| crystal | symmetry | case | theory | remark | result |
|---|---|---|---|---|---|
| zinc-blende GaAs | F-43m | vacancy of Ga next to interstitial H, in its lowest form at each charge | HSE | - | change in formation energy at a hydrostatic volume change of -1.5% (charge -2, Fermi level at the valence band top) -62 meV; change in formation energy at a hydrostatic volume change of +1.5% (charge -2, Fermi level at the valence band top) 46 meV; change in formation energy at -2% biaxial strain in the (001) plane in the most favourable orientation (charge -2, Fermi level at the valence band top) -284 meV; change in formation energy at +2% biaxial strain in the (001) plane in the most favourable orientation (charge -2, Fermi level at the valence band top) -231 meV; change in formation energy at -1% strain under uniaxial stress along [110] in the most favourable orientation (charge -2, Fermi level at the valence band top) -150 meV; change in formation energy at +1% strain under uniaxial stress along [110] in the most favourable orientation (charge -2, Fermi level at the valence band top) -58 meV |
| wurtzite gallium nitride | #186 | nearest-neighbor Zn_Ga–Cd_Ga pair, in its lowest form at each charge | HSE | not checked against measurements | change in formation energy at a hydrostatic volume change of -1.5% (charge 0) 189 meV; change in formation energy at a hydrostatic volume change of +1.5% (charge 0) -188 meV; change in formation energy at -2% biaxial strain in the (001) plane (charge 0) 205 meV; change in formation energy at +2% biaxial strain in the (001) plane (charge 0) -291 meV; change in formation energy at -1% strain under uniaxial stress along [100] in the most favourable orientation (charge 0) 22 meV; change in formation energy at +1% strain under uniaxial stress along [100] in the most favourable orientation (charge 0) -61 meV |
| germanium-I | - | nearest-neighbor F_i–Si_Ge pair, in its lowest form at each charge | HSE | - | change in formation energy at a hydrostatic volume change of -1.5% (charge +1, Fermi level at the valence band top) 104 meV; change in formation energy at a hydrostatic volume change of +1.5% (charge +1, Fermi level at the valence band top) -100 meV; change in formation energy at -2% biaxial strain in the (001) plane in the most favourable orientation (charge +1, Fermi level at the valence band top) 275 meV; change in formation energy at +2% biaxial strain in the (001) plane in the most favourable orientation (charge +1, Fermi level at the valence band top) 0 meV; change in formation energy at -1% strain under uniaxial stress along [110] in the most favourable orientation (charge +1, Fermi level at the valence band top) 71 meV; change in formation energy at +1% strain under uniaxial stress along [110] in the most favourable orientation (charge +1, Fermi level at the valence band top) -41 meV |
| periclase (magnesium oxide) | - | nearest-neighbor N_O–Li_Mg pair, in its lowest form at each charge | HSE | the supercell may bias an open shell's anisotropy; not checked against measurements | change in formation energy at a hydrostatic volume change of -1.5% (charge 0) 41 meV; change in formation energy at a hydrostatic volume change of +1.5% (charge 0) -44 meV; change in formation energy at -2% biaxial strain in the (001) plane in the most favourable orientation (charge 0) 48 meV; change in formation energy at +2% biaxial strain in the (001) plane in the most favourable orientation (charge 0) -100 meV; change in formation energy at -1% strain under uniaxial stress along [110] in the most favourable orientation (charge 0) -15 meV; change in formation energy at +1% strain under uniaxial stress along [110] in the most favourable orientation (charge 0) -58 meV |
| hafnon (hafnium silicate) | - | nearest-neighbor Y_Hf–Y_Hf pair, in its lowest form at each charge | HSE | the supercell may bias an open shell's anisotropy; not checked against measurements | change in formation energy at a hydrostatic volume change of -1.5% (charge 0) 407 meV; change in formation energy at a hydrostatic volume change of +1.5% (charge 0) -404 meV; change in formation energy at -2% biaxial strain in the (001) plane (charge 0) 802 meV; change in formation energy at +2% biaxial strain in the (001) plane (charge 0) -728 meV; change in formation energy at -1% strain under uniaxial stress along [100] in the most favourable orientation (charge 0) 136 meV; change in formation energy at +1% strain under uniaxial stress along [100] in the most favourable orientation (charge 0) -230 meV |
| zinc-blende InP | F-43m | O on P's site next to Si on In's site, in its lowest form at each charge | HSE | - | change in formation energy at a hydrostatic volume change of -1.5% (charge 0) -224 meV; change in formation energy at a hydrostatic volume change of +1.5% (charge 0) 207 meV; change in formation energy at -2% biaxial strain in the (001) plane in the most favourable orientation (charge 0) -590 meV; change in formation energy at +2% biaxial strain in the (001) plane in the most favourable orientation (charge 0) 109 meV; change in formation energy at -1% strain under uniaxial stress along [110] in the most favourable orientation (charge 0) -162 meV; change in formation energy at +1% strain under uniaxial stress along [110] in the most favourable orientation (charge 0) -6 meV |
| cubic yttria | - | nearest-neighbor Ca_Y–Ca_Y pair, in its lowest form at each charge | HSE | the pair may not be bound; not checked against measurements | change in formation energy at a hydrostatic volume change of -1.5% (charge -2, Fermi level at the valence band top) 101 meV; change in formation energy at a hydrostatic volume change of +1.5% (charge -2, Fermi level at the valence band top) -106 meV; change in formation energy at -2% biaxial strain in the (001) plane in the most favourable orientation (charge -2, Fermi level at the valence band top) 50 meV; change in formation energy at +2% biaxial strain in the (001) plane in the most favourable orientation (charge -2, Fermi level at the valence band top) -279 meV; change in formation energy at -1% strain under uniaxial stress along [110] in the most favourable orientation (charge -2, Fermi level at the valence band top) 10 meV; change in formation energy at +1% strain under uniaxial stress along [110] in the most favourable orientation (charge -2, Fermi level at the valence band top) -52 meV |
| rutile germania | - | Ir_Ge defect, in its lowest form at each charge | HSE | the supercell may bias an open shell's anisotropy; not checked against measurements | change in formation energy at a hydrostatic volume change of -1.5% (charge +1, Fermi level at the valence band top) 99 meV; change in formation energy at a hydrostatic volume change of +1.5% (charge +1, Fermi level at the valence band top) -94 meV; change in formation energy at -2% biaxial strain in the (001) plane (charge +1, Fermi level at the valence band top) 73 meV; change in formation energy at +2% biaxial strain in the (001) plane (charge +1, Fermi level at the valence band top) -53 meV; change in formation energy at -1% strain under uniaxial stress along [100] (charge +1, Fermi level at the valence band top) 1 meV; change in formation energy at +1% strain under uniaxial stress along [100] (charge +1, Fermi level at the valence band top) -16 meV |
| o-hafnia | #29 | nearest-neighbor H_i–Ti_Hf pair, in its lowest form at each charge | HSE | the supercell may bias an open shell's anisotropy; not checked against measurements | change in formation energy at a hydrostatic volume change of -1.5% (charge -2, Fermi level at the valence band top) 63 meV; change in formation energy at a hydrostatic volume change of +1.5% (charge -2, Fermi level at the valence band top) -66 meV; change in formation energy at -2% biaxial strain in the (001) plane (charge -2, Fermi level at the valence band top) -70 meV; change in formation energy at +2% biaxial strain in the (001) plane (charge -2, Fermi level at the valence band top) -65 meV; change in formation energy at -1% strain under uniaxial stress along [100] (charge -2, Fermi level at the valence band top) -61 meV; change in formation energy at +1% strain under uniaxial stress along [100] (charge -2, Fermi level at the valence band top) 46 meV |
| α-quartz silica | - | nearest-neighbor N_O–Ga_Si pair, in its lowest form at each charge | HSE | the supercell may bias an open shell's anisotropy; depends on the cell's size; not checked against measurements | change in formation energy at a hydrostatic volume change of -1.5% (charge +1, Fermi level at the valence band top) -13 meV; change in formation energy at a hydrostatic volume change of +1.5% (charge +1, Fermi level at the valence band top) 24 meV; change in formation energy at -2% biaxial strain in the (001) plane (charge +1, Fermi level at the valence band top) 92 meV; change in formation energy at +2% biaxial strain in the (001) plane (charge +1, Fermi level at the valence band top) -51 meV; change in formation energy at -1% strain under uniaxial stress along [100] in the most favourable orientation (charge +1, Fermi level at the valence band top) -69 meV; change in formation energy at +1% strain under uniaxial stress along [100] in the most favourable orientation (charge +1, Fermi level at the valence band top) -85 meV |
| theta-aluminum oxide | - | nearest-neighbor Mg_Al–Hf_Al pair, in its lowest form at each charge | HSE | the supercell may bias an open shell's anisotropy; not checked against measurements | change in formation energy at a hydrostatic volume change of -1.5% (charge +1, Fermi level at the valence band top) 326 meV; change in formation energy at a hydrostatic volume change of +1.5% (charge +1, Fermi level at the valence band top) -323 meV; change in formation energy at -2% biaxial strain in the (001) plane (charge +1, Fermi level at the valence band top) 634 meV; change in formation energy at +2% biaxial strain in the (001) plane (charge +1, Fermi level at the valence band top) -654 meV; change in formation energy at -1% strain under uniaxial stress along [100] (charge +1, Fermi level at the valence band top) 79 meV; change in formation energy at +1% strain under uniaxial stress along [100] (charge +1, Fermi level at the valence band top) -80 meV |
| cubic gallium antimonide | - | nearest-neighbor V_Sb–Zn_Ga pair, in its lowest form at each charge | HSE | a charge isn't stable at this strain; not checked against measurements | change in formation energy at a hydrostatic volume change of -1.5% (charge +2, Fermi level at the valence band top) 137 meV; change in formation energy at -2% biaxial strain in the (001) plane in the most favourable orientation (charge +2, Fermi level at the valence band top) 333 meV; change in formation energy at -1% strain under uniaxial stress along [110] in the most favourable orientation (charge +2, Fermi level at the valence band top) 159 meV |
| ordered Hf0.5Zr0.5O2 | #7 | nearest-neighbor Sr_Hf–Sc_Hf pair, an ordered alloy, in its lowest form at each charge | HSE | not checked against measurements | change in formation energy at a hydrostatic volume change of -1.5% (charge -1, Fermi level at the valence band top) 284 meV; change in formation energy at a hydrostatic volume change of +1.5% (charge -1, Fermi level at the valence band top) -280 meV; change in formation energy at -2% biaxial strain in the (001) plane (charge -1, Fermi level at the valence band top) 320 meV; change in formation energy at +2% biaxial strain in the (001) plane (charge -1, Fermi level at the valence band top) -351 meV; change in formation energy at -1% strain under uniaxial stress along [100] (charge -1, Fermi level at the valence band top) 60 meV; change in formation energy at +1% strain under uniaxial stress along [100] (charge -1, Fermi level at the valence band top) -66 meV |
| cubic Sc2O3 | Ia-3 | N on O's site next to interstitial H, in its lowest form at each charge | HSE | the pair may not be bound; the supercell may bias an open shell's anisotropy; not checked against measurements | change in formation energy at a hydrostatic volume change of -1.5% (charge +3, Fermi level at the valence band top) 167 meV; change in formation energy at a hydrostatic volume change of +1.5% (charge +3, Fermi level at the valence band top) -171 meV; change in formation energy at -2% biaxial strain in the (001) plane in the most favourable orientation (charge +3, Fermi level at the valence band top) 219 meV; change in formation energy at +2% biaxial strain in the (001) plane in the most favourable orientation (charge +3, Fermi level at the valence band top) -164 meV; change in formation energy at -1% strain under uniaxial stress along [110] in the most favourable orientation (charge +3, Fermi level at the valence band top) 20 meV; change in formation energy at +1% strain under uniaxial stress along [110] in the most favourable orientation (charge +3, Fermi level at the valence band top) -53 meV |
| hexagonal lanthana | - | nearest-neighbor Zr_La–Ge_La pair, in its lowest form at each charge | HSE | not checked against measurements | change in formation energy at a hydrostatic volume change of -1.5% (charge +2, Fermi level at the valence band top) -53 meV; change in formation energy at a hydrostatic volume change of +1.5% (charge +2, Fermi level at the valence band top) 24 meV; change in formation energy at -2% biaxial strain in the (001) plane (charge +2, Fermi level at the valence band top) -718 meV; change in formation energy at +2% biaxial strain in the (001) plane (charge +2, Fermi level at the valence band top) 679 meV; change in formation energy at -1% strain under uniaxial stress along [100] in the most favourable orientation (charge +2, Fermi level at the valence band top) 3 meV; change in formation energy at +1% strain under uniaxial stress along [100] in the most favourable orientation (charge +2, Fermi level at the valence band top) 78 meV |
| bixbyite In2O3 | Ia-3 | N on O's site next to Zn on In's site, in its lowest form at each charge | HSE | the supercell may bias an open shell's anisotropy; not checked against measurements | change in formation energy at a hydrostatic volume change of -1.5% (charge +2, Fermi level at the valence band top) 80 meV; change in formation energy at a hydrostatic volume change of +1.5% (charge +2, Fermi level at the valence band top) -88 meV; change in formation energy at -2% biaxial strain in the (001) plane in the most favourable orientation (charge +2, Fermi level at the valence band top) 19 meV; change in formation energy at +2% biaxial strain in the (001) plane in the most favourable orientation (charge +2, Fermi level at the valence band top) -158 meV; change in formation energy at -1% strain under uniaxial stress along [110] in the most favourable orientation (charge +2, Fermi level at the valence band top) -26 meV; change in formation energy at +1% strain under uniaxial stress along [110] in the most favourable orientation (charge +2, Fermi level at the valence band top) -40 meV |
| c-silicon | - | nearest-neighbor Zn_Si–Zn_Si pair, in its lowest form at each charge | HSE | the spin is unsure | change in formation energy at a hydrostatic volume change of -1.5% (charge 0) 60 meV; change in formation energy at a hydrostatic volume change of +1.5% (charge 0) -66 meV; change in formation energy at -2% biaxial strain in the (001) plane in the most favourable orientation (charge 0) 41 meV; change in formation energy at +2% biaxial strain in the (001) plane in the most favourable orientation (charge 0) -161 meV; change in formation energy at -1% strain under uniaxial stress along [110] in the most favourable orientation (charge 0) -20 meV; change in formation energy at +1% strain under uniaxial stress along [110] in the most favourable orientation (charge 0) -63 meV |
| Si2N2O | Cmc21 | B on Si's site next to P on Si's site, in its lowest form at each charge | HSE | not checked against measurements | change in formation energy at a hydrostatic volume change of -1.5% (charge 0) -100 meV; change in formation energy at a hydrostatic volume change of +1.5% (charge 0) 102 meV; change in formation energy at +2% biaxial strain in the (001) plane (charge 0) 15 meV; change in formation energy at -1% strain under uniaxial stress along [100] (charge 0) 59 meV; change in formation energy at +1% strain under uniaxial stress along [100] (charge 0) -74 meV |
| wurtzite zinc oxide | - | nearest-neighbor Li_Zn–In_Zn pair, in its lowest form at each charge | HSE | not checked against measurements | change in formation energy at a hydrostatic volume change of -1.5% (charge 0) 43 meV; change in formation energy at a hydrostatic volume change of +1.5% (charge 0) -49 meV; change in formation energy at -2% biaxial strain in the (001) plane (charge 0) 98 meV; change in formation energy at +2% biaxial strain in the (001) plane (charge 0) -143 meV; change in formation energy at -1% strain under uniaxial stress along [100] in the most favourable orientation (charge 0) 14 meV; change in formation energy at +1% strain under uniaxial stress along [100] in the most favourable orientation (charge 0) -19 meV |
| cubic boron nitride | - | nearest-neighbor S_N–Be_B pair, in its lowest form at each charge | HSE | not checked against measurements | change in formation energy at a hydrostatic volume change of -1.5% (charge 0) 424 meV; change in formation energy at a hydrostatic volume change of +1.5% (charge 0) -416 meV; change in formation energy at -2% biaxial strain in the (001) plane in the most favourable orientation (charge 0) 883 meV; change in formation energy at +2% biaxial strain in the (001) plane in the most favourable orientation (charge 0) -864 meV; change in formation energy at -1% strain under uniaxial stress along [110] in the most favourable orientation (charge 0) 206 meV; change in formation energy at +1% strain under uniaxial stress along [110] in the most favourable orientation (charge 0) -234 meV |
| bcc iron | #229 | Pd_Fe defect | RPBE | this method missed its lab check | change in formation energy at a hydrostatic volume change of -1.5% 154 meV; change in formation energy at a hydrostatic volume change of +1.5% -150 meV; change in formation energy at -2% biaxial strain in the (110) plane 244 meV; change in formation energy at +2% biaxial strain in the (110) plane -215 meV; change in formation energy at -1% strain under uniaxial stress along [100] 31 meV; change in formation energy at +1% strain under uniaxial stress along [100] -30 meV |
| 4H-silicon carbide | #186 | nearest-neighbor F_i–Al_Si pair, in its lowest form at each charge | HSE | the pair may not be bound; not checked against measurements | change in formation energy at a hydrostatic volume change of -1.5% (charge -2, Fermi level at the valence band top) 276 meV; change in formation energy at a hydrostatic volume change of +1.5% (charge -2, Fermi level at the valence band top) -271 meV; change in formation energy at -2% biaxial strain in the (001) plane (charge -2, Fermi level at the valence band top) 475 meV; change in formation energy at +2% biaxial strain in the (001) plane (charge -2, Fermi level at the valence band top) -819 meV; change in formation energy at -1% strain under uniaxial stress along [100] in the most favourable orientation (charge -2, Fermi level at the valence band top) -13 meV; change in formation energy at +1% strain under uniaxial stress along [100] in the most favourable orientation (charge -2, Fermi level at the valence band top) -204 meV |
| beta-silicon nitride | - | nearest-neighbor P_Si–Hf_Si pair, in its lowest form at each charge | HSE | not checked against measurements | change in formation energy at a hydrostatic volume change of -1.5% (charge -3, Fermi level at the valence band top) 353 meV; change in formation energy at a hydrostatic volume change of +1.5% (charge -3, Fermi level at the valence band top) -369 meV; change in formation energy at -2% biaxial strain in the (001) plane (charge -3, Fermi level at the valence band top) 994 meV; change in formation energy at +2% biaxial strain in the (001) plane (charge -3, Fermi level at the valence band top) -1167 meV; change in formation energy at -1% strain under uniaxial stress along [100] in the most favourable orientation (charge -3, Fermi level at the valence band top) 66 meV; change in formation energy at +1% strain under uniaxial stress along [100] in the most favourable orientation (charge -3, Fermi level at the valence band top) -240 meV |
| monoclinic ZrO2 | P21/c | Ge on Zr's site next to La on Zr's site, in its lowest form at each charge | HSE | the pair may not be bound; not checked against measurements | change in formation energy at a hydrostatic volume change of -1.5% (charge -3, Fermi level at the valence band top) 512 meV; change in formation energy at a hydrostatic volume change of +1.5% (charge -3, Fermi level at the valence band top) -489 meV; change in formation energy at -2% biaxial strain in the (001) plane (charge -3, Fermi level at the valence band top) 748 meV; change in formation energy at +2% biaxial strain in the (001) plane (charge -3, Fermi level at the valence band top) -740 meV; change in formation energy at -1% strain under uniaxial stress along [100] (charge -3, Fermi level at the valence band top) 247 meV; change in formation energy at +1% strain under uniaxial stress along [100] (charge -3, Fermi level at the valence band top) -253 meV |